DFT results

crystal	space group	method	energy of formation [eV/atom]
orthorhombic In2CoTb	#51	r2SCAN meta-GGA	-0.37
CuCo2Se3	P-3m1	r2SCAN meta-GGA	-0.24